* Rb2AuBr [Cmcm]: r2SCAN+SOC hole effective mass (harmonic mean over directions) 1.036 m0
* triclinic Au₂Al₂SeS₃ [P1]: PBEsol hole effective mass (harmonic mean over directions) 0.393 m0, polycrystalline shear modulus in the Voigt-Reuss-Hill approximation 34.49 GPa, VRH Young's modulus 90.24 GPa, maximum zone-centre vibrational frequency of the computational cell 437.6 1/cm, E_mix (ref. AuAlS₂ and AuAlSe₂, both C2/c) 7.267 meV atom⁻¹, Poisson's ratio (Hill) 0.308
* Cd4SSeTe2 [Amm2]: HSE06 hole effective mass (harmonic mean over directions) 0.257 m0
* orthorhombic MgZn₃O₂S₂ [Pmm2]: LDA (remark: doubtful) hole effective mass (harmonic mean over directions) 0.559 m0
* orthorhombic Hf₂N₂Te [Immm]: PBEsol hole effective mass (harmonic mean over directions) 0.652 m0, polycrystalline shear modulus in the Voigt-Reuss-Hill approximation 55.92 GPa, VRH Young's modulus 146.1 GPa, Poisson's ratio (Hill) 0.306, speed of sound (longitudinal, polycrystalline) 4.685 km/s
* tetragonal BeHg₂Zn₂Se₅ [I4̄m2]: mBEEF hole effective mass (harmonic mean over directions) 0.216 m0
* Ra2MgF6 [I4/mmm]: r2SCAN (remark: doubtful) hole effective mass (harmonic mean over directions) 3.393 m0
* trigonal SrBaPCl [P3m1]: LDA (remark: doubtful) hole effective mass (harmonic mean over directions) 2.279 m0